Simulation summary

isotropic Eliashberg theory in r2SCAN run on CuNb2CS2 (P3m1) finished: superconducting temperature by isotropic Eliashberg theory in r2SCAN, with any correction for spin-orbit coupling = 3.6 K
isotropic Eliashberg theory in r2SCAN run on NbNi5Cu2 (I4/mmm) finished: superconducting temperature by isotropic Eliashberg theory in r2SCAN, with any correction for spin-orbit coupling = 0.0 K
isotropic Eliashberg theory in r2SCAN run on LaZn5 (P6/mmm) finished: superconducting temperature by isotropic Eliashberg theory in r2SCAN, with any correction for spin-orbit coupling = 1.3 K
isotropic Eliashberg theory in r2SCAN run on YZr3N4 (Pm-3m) finished: superconducting temperature by isotropic Eliashberg theory in r2SCAN, with any correction for spin-orbit coupling = 8.6 K